HfPdAgIn (F-43m), (110)-oriented surface, 4.7 Å thick film by GGA-PBEsol → γ_surf 1.33 J m⁻²
MgSc6Cu5 (Cmmm), (010)-oriented surface, 6.9 Å thick film by GGA-PBEsol → γ_surf 1.40 J m⁻²
HfTa5Mo4 (P4/mmm), (101) surface, 12.6 Å film by GGA-PBEsol → γ_surf 3.11 J m⁻²
Hf2TaIr (P4/mmm), (110)-oriented surface, 4.6 Å thick film by SevenNet-l3i5 (machine-learned potential) → γ_surf 1.39 J m⁻²
CaAg2Ga (R-3m), (10-10) surface, 7.8 Å film by r²SCAN → γ_surf 0.78 J m⁻²
Ni7Cu3 (C2/m), (110)-oriented surface, 10.1 Å thick film by r2SCAN+rVV10 (remark: doubtful: it includes the strain energy of another functional's geometry) → γ_surf 2.72 J m⁻²
Mn2Rh3Ge (Cmmm), (010) surface, 12.8 Å film by PET-OMat-S (machine-learned potential) → γ_surf 1.37 J m⁻²
ScPt2Zn (P4/mmm), (110)-oriented surface, 9.3 Å thick film by DFT-LDA (remark: doubtful: it includes the strain energy of another functional's geometry) → γ_surf 1.39 J m⁻²
delafossite CuAlO2 (R-3m), (11-20) surface, 5.7 Å film by HSE → γ_surf 1.23 J m⁻²
Mg2InN (R-3m), (11-20) surface, 8.0 Å film by r2SCAN+D3(BJ)-ATM → γ_surf 1.31 J m⁻²
Ti13Ni2 (P-1), (010)-oriented surface, 12.8 Å thick film by r²SCAN → γ_surf 2.22 J m⁻²
Ta2WC3 (I4/mmm), (001)-oriented surface, 6.6 Å thick film by DFT-LDA (remark: doubtful: it includes the strain energy of another functional's geometry) → γ_surf 1.89 J m⁻²
CoNi2Cu (P4/mmm), (110) surface, 7.0 Å film by HSE12s (remark: doubtful: it includes the strain energy of another functional's geometry) → γ_surf 0.68 J m⁻²
Ag3AuS2 (Ibam), (010) surface, 12.7 Å film by HSE → γ_surf 0.15 J m⁻²
GeHfO3 (R3m), (11-20) surface, 11.5 Å film by r²SCAN → γ_surf 0.84 J m⁻²
MgLaNi2Ga2 (P-3m1), (11-20) surface, 6.3 Å film by GGA-PBEsol → γ_surf 1.37 J m⁻²